iron monoaluminide (space group Pm3̄m), tensile loading in the [110] direction, uniaxial stress state by r²SCAN (remark: not checked against measurements; a lower, probably false magnetic state was set aside; run without spin, though a magnetic state lies lower at the highest stress; in r2SCAN an instability sets in before the peak) => engineering strain at the peak of the tensile stress–strain curve 27.5 %
HfS2 (space group P-3m1), 1T polytype, in tension along [0001], other stresses relaxed by rev-vdW-DF2 (remark: not checked against measurements) => engineering strain at the peak of the tensile stress–strain curve 12.5 %
indium arsenide (space group F4̄3m), tensile loading in the [211] direction, uniaxial stress state by r²SCAN (remark: not checked against measurements) => engineering strain at the peak of the tensile stress–strain curve 20 %
silicon nitride (space group P31c), α-Si₃N₄-type, tension along [101̄0] under uniaxial stress by PBEsol (remark: not checked against measurements) => engineering strain at the peak of the tensile stress–strain curve 18.3 %